Calculated properties

With GFN1-xTB (tight binding), we obtain for the point defect B_C (site 3 of 7) in silicon carbide in Cm (7.14% B) a density of electronic states g(E) within roughly 0.4 eV on either side of the Fermi level of 0.049 states/eV per atom. With r2SCAN, we obtain for ScHfIrCu in F-43m a density of electronic states g(E) within roughly 0.4 eV on either side of the Fermi level of 0.595 states/eV per atom.